First-principles data

orthorhombic SrIn₂Bi (100) surface in Pmmn, no. 59, slab thickness = 9.7 Å by PET-OMat-S (machine-learned potential) => surface energy σ 0.32 J/m2
tetragonal Ca₅RhPd₄ (110) surface in P4/mmm, no. 123, slab thickness = 9.9 Å by rev-vdW-DF2 => DOS within ~0.2 eV of E_F 0.409 states/eV per atom